Computed values

DFT (r2SCAN) gives tetragonal Pt$_2$Co$_2$Y$_4$BC (space group I4/mmm) (remark: doubtful: the cell and its end members may not have kept one structure) an excess enthalpy over a mechanical mixture of P4/mmm Y$_2$CoPtC and P4/mmm Y$_2$CoPtB of 2.331 meV per atom.